Computed values

Ti-doped Σ3 (112)[1-10] symmetric tilt grain boundary of fcc Al, 1.28 solute atoms per nm²
functional: PBEsol
remark: the same calculation in r2SCAN missed its lab check
segregation energy at the most favorable segregation site, referenced to the lowest-energy bulk Al site (negative means segregation is favorable): -0.12 eV